Simulation summary

We ran GGA-PBE on CMo3N5Ti3 [P3m1] and found that its density of states within about 0.4 eV of the Fermi level is 0.493 states/eV per atom.
When VCo2Ge [Fm-3m] (on the lattice of VCo2Si) is calculated with GGA-PBE, the net magnetic moment is 0.73 μB per atom.
We ran GGA-PBE on SnPbSe2 [R-3m] (-2.4% biaxial strain in the (10-10) plane) and found that its energy relative to the unstrained cell is 8.813 meV/atom and its mean in-plane stress, positive in tension is -2.109 GPa.
We ran LDA on Co5Ge3Ni3Si [P3m1] and found that its density of states within about 0.4 eV of the Fermi level is 0.850 states/eV per atom and its largest spin moment on one atom is 0.014 μB.